formula, space group, method, C_abs/V of a small sphere in water (400–700 nm) [μm²/μm³], C_abs/V of a small sphere in water (700–1350 nm) [μm²/μm³]
Bi4Pd3Sr2, I4/mmm, r2SCAN+rVV10, 25, 5.2
ThSe, Pm-3m, DFT-r2SCAN, 25, 7.4
GaZnCa2, Fm-3m, DFT-r2SCAN, 24, 7.6
ScHfAg, C2/m, DFT-r2SCAN, 16, 4.3
Zn2PdZr2, P4/mbm, DFT-r2SCAN, 16, 5.7
SnMg4Sr2Ge3, P-4m2, DFT-r2SCAN, 9.5, 9.7
Ga2PdBaGe, I4mm, DFT-r2SCAN, 17, 7.1
Ir2Rh3Sr2B4, Fmmm, DFT-r2SCAN, 17, 5.4
Sr3Zn8Ga3, C2/m, DFT-r2SCAN, 14, 3.8
Co23B6, Fm-3m, DFT-r2SCAN, 14, 3.8
Ga4IrCa, Pmma, DFT-r2SCAN, 9.7, 4.3
GaZnAgCu, F-43m, DFT-r2SCAN, 11, 4.1
Cu5Sr2Ge3, Ibam, DFT-r2SCAN, 27, 5.5
Ga2ZnLa, Cmcm, DFT-r2SCAN, 13, 3.9
La6SbAs3S2, C2/m, r2SCAN+rVV10, 10, 13
TiV2Rh9, P4/mmm, DFT-r2SCAN, 5.8, 2.1